Calculated properties

crystal  system  functional  remark  result
Si0.5Ge0.5(100)-(2×1) slab with every dimer atom bonded to a single F  etch step (*Si)2(*SiF)GeF + F2(g) → (*Si)2GeF2 + *SiF2 (F2 breaking the Ge-Si dimer bond), one Ge at the site coordinated before the step to F at 1.74 Å and Si at 2.40, 2.41 and 2.46 Å, 1.22 nm² simulation cell  r²SCAN+rVV10  one random arrangement of the alloy  zero-point correction to the reaction energy (from the separated reactants to the product) 0.07 eV
Au(111) with a terrace Br density of 3.4 per nm²  etch step *AuBr + *Br → AuBr2(g) (the Au is an adatom, and takes Br from the terrace), periodic surface cell, 1.16 nm² in area  r²SCAN+rVV10  the open-shell product is less sure  zero-point correction to the reaction energy (to the separated products) -0.01 eV
a-Si3N4 slab carrying 4.3 F and 4.3 NH per nm² of surface  etch step (*N)2SiF2 + HF(g) + H2O(g) → (*N)SiF3 + *NH + H2O(g) (HF breaking the Si-N back bond, with H2O as the proton's relay; once the site has reacted with 1 HF), Si site with initial bond lengths Si-F 1.58, 1.58 Å and Si-N 1.72, 1.74 Å, breaking the 1.72 Å bond, 1.16 nm² cell  r²SCAN+rVV10  its edge-sharing tetrahedra may be unusually reactive; one patch of a glass that a learned potential made; one site of one small amorphous model; the surface is metastable, as it has a lower form  zero-point correction to the reaction energy (from the separated reactants to the separated products) 0.12 eV
otherwise clean silicon (001)-(2×1) surface  reaction SiHCl* → SiCl* + H* (decomposition of an adsorbed fragment; the group's H moves to a surface Si atom that is bonded to its site) bridging neighbouring atoms of two dimers in one row (Si and Si), slab model with a 2.36 nm² lateral cell  r²SCAN+rVV10  a state with two lone dangling bonds may have a lower, spin-polarized form; its electronic state is in doubt  zero-point correction to the reaction energy -0.01 eV
amorphous SiO2 functionalized with Si-CH3 at 4.1 groups per nm²  etch step (*O)3Si(CH3) + HF(g) + H2O(g) → (*O)3SiF + CH4(g) + H2O(g) (HF replacing CH3, with H2O as the proton's relay), Si site with initial Si-O bond lengths of 1.61, 1.64 and 1.66 Å and Si-C of 1.84 Å, cleavage of the 1.84 Å bond, 1.45 nm² surface cell  r²SCAN+rVV10  may include the release of crowding strain; one patch of a glass that a learned potential made; one site of one small amorphous model  zero-point correction to the reaction energy (from the separated reactants to the separated products) 0.04 eV
bare (-111) surface of monoclinic HfO2  reaction HfCp(NMe2)3 → Hf(C5H5)(NMe2)2* + NMe2* (dissociative adsorption), slab model with a 1.31 nm² lateral cell  r²SCAN+rVV10  -  zero-point correction to the reaction energy (from the separated reactants to the product) 0.00 eV
vitreous TiO2  reaction Ti-O + HF → Ti-F + H-O of one molecule with one Ti-O bond, one bond selected for low E_TS, r = 1.88 Å, CN(attacked Ti) = 6 O, CN(leaving O) = 3 Ti, θ(Ti–O–Ti) = 94° and 131° relative to the bond  r²SCAN+rVV10  a learned potential made the glass; other bonds change too; the attacked bond doesn't fully break  zero-point correction to the reaction energy (from the free gas and the empty glass) 0.11 eV
bare TiN(100)  etch step HCl(g) → Cl (on 1 Ti) + H (on 1 N) (HCl splitting its H-Cl bond, starting over Ti and N), 1.16 nm² cell  r²SCAN+rVV10  -  zero-point correction to the reaction energy (from the separated reactants to the product) 0.12 eV
hydroxylated m-ZrO2(-111), OH_br density = 4.5 nm⁻² (br = bridging)  reaction OH* + MeSO3H → O3SMe* + H2O (surface group's replacement), slab model with a 1.33 nm² lateral cell  r²SCAN+rVV10  the product isn't quite the equation's  zero-point correction to the reaction energy (from the separated reactants to the separated products) -0.05 eV
4H-SiC(000-1) with bilayer steps and an adsorbed H layer  reaction H* + H* → H2(g) (recombinative desorption) at an atom of a step's edge and the lower terrace's nearest (Si-H and C-H), slab model with a 2.62 nm² lateral cell  r²SCAN+rVV10  a state with two lone dangling bonds may have a lower, spin-polarized form  zero-point correction to the reaction energy (to the separated products) -0.28 eV
Ru(0001) with a terrace Cl density of 4.0 per nm²  etch step *RuCl3 + *Cl → RuCl4(g) (the Ru is an adatom, and takes Cl from the terrace), periodic surface cell, 1.01 nm² in area  r²SCAN+rVV10  a structure isn't fully relaxed; the open-shell product is less sure  zero-point correction to the reaction energy (to the separated products) -0.03 eV
Mo(110) with a terrace Cl density of 3.6 per nm²  etch step *MoO2 + *Cl → MoO2Cl(g) (the Mo is an adatom, and takes Cl from the terrace), periodic surface cell, 1.12 nm² in area  r²SCAN+rVV10  the open-shell product is less sure  zero-point correction to the reaction energy (to the separated products) -0.02 eV
Rh(111) with a terrace F density of 4.0 per nm²  etch step *RhF + *F → RhF2(g) (the Rh is an adatom, and takes F from the terrace), periodic surface cell, 0.99 nm² in area  r²SCAN+rVV10  its electronic state is in doubt; r2SCAN+rVV10's magnetism here may be an artefact; the open-shell product is less sure  zero-point correction to the reaction energy (to the separated products) -0.02 eV